Computed values

## NiMoAs (#189)
DFT-HSE06 results
theoretical VBM–CBM gap: 0.0 eV

## Al2Ga2BN5 (#44)
DD-r²SCANH results
theoretical widest DOS gap near the Fermi level EF: 5.015 eV
theoretical highest occupied to lowest unoccupied eigenvalue gap: 5.015 eV

## AlB3P2As2 (#156)
DFT-PBEsol results
remark: without LO-TO splitting
highest Γ-point phonon frequency: 728 cm⁻¹

## GaLaSe2 (#5), neutral lanthanum-site vacancy (V_La), pure-element reservoirs, 32-atom supercell
DFT-r2SCAN results
defect formation energy: 6.1 eV

## chalcopyrite SnZnP2, substitutional titanium impurity at the tin site (Ti_Sn), 1/10 substitution
DFT (LDA) results
theoretical widest DOS gap near the Fermi level EF: 0.757 eV
theoretical highest occupied to lowest unoccupied eigenvalue gap: 0.757 eV
expt.: undoped SnZnP2 (I-42d): band gap = 1.45 eV (298 K)

## O3-NaTiS2 (R-3m)
DFT-PBEsol results
ΔHf: -1.4 eV atom⁻¹

## Cs2Rb2Na8AsP3 (Fmm2)
DFT-HSE06 results
V/N: 31 Å³ per atom

## Zr2NbBi (P4/mmm), (110) surface, 10.4 Å film
DFT-r2SCAN results
mean nearest-neighbour distance: 2.940 Å
slab thickness between the outermost nuclei: 8.750 Å
shortest nearest-neighbor distance: 2.846 Å

## PbK2SeTe(010) surface (#11), thickness t = 9.0 Å
DFT-HSE06 results
theoretical lowest direct bandgap: 2.414 eV

## Si6C5Ge (#21)
PBEsol+D3(BJ) results
theoretical highest occupied to lowest unoccupied eigenvalue gap: 0.106 eV

## Pd3Se (#63)
DFT-r2SCAN results
V/N: 17 Å³ per atom

## VMnRbBr6 (#149), neutral interstitial vanadium, 27 atoms/cell
r²SCAN+rVV10 results
near-Fermi-level density of states (DOS, window half-width ≈ 0.4 eV): 0.405 states/eV per atom
degree of spin polarisation around EF: 100 %
total spin moment ms of the cell: 26 μ_B
maximum local spin moment: 4.582 μ_B